Simulation summary

PET-OMAD-S (machine-learned potential) predicts that W₄SiC₂P in No. 187 has a Voigt–Reuss–Hill shear modulus of 81.65 GPa, a polycrystalline Young's modulus (Hill) of 219.3 GPa, a stiffness matrix element C11 of 293.4 GPa, a stiffness matrix element C12 of 150.1 GPa, a stiffness matrix element C13 of 246.8 GPa and a stiffness matrix element C33 of 368.7 GPa.
DFT-PBEsol gives Sc₃In₂YN₆ in No. 10 a Voigt–Reuss–Hill shear modulus of 118.6 GPa, a polycrystalline Young's modulus (Hill) of 294.6 GPa, a Poisson's ratio (Hill) of 0.242, a longitudinal sound velocity v_l (polycrystalline) of 7.571 km s⁻¹ and a transverse elastic wave velocity in the polycrystal of 4.417 km s⁻¹.
PET-OMAD-S (machine-learned potential) predicts that Ir₅In in No. 189 has a Voigt–Reuss–Hill shear modulus of 115.0 GPa, a polycrystalline Young's modulus (Hill) of 303.0 GPa, a stiffness matrix element C11 of 448.3 GPa, a stiffness matrix element C12 of 182.8 GPa, a stiffness matrix element C13 of 184.7 GPa and a stiffness matrix element C33 of 483.6 GPa.
DFT (r2SCAN) predicts that Cu2HgSnTe4 in I-42m has a Voigt–Reuss–Hill shear modulus of 20.09 GPa, a polycrystalline Young's modulus (Hill) of 53.17 GPa, a stiffness matrix element C11 of 65.87 GPa, a stiffness matrix element C12 of 40.49 GPa, a stiffness matrix element C13 of 42.47 GPa and a stiffness matrix element C33 of 69.42 GPa.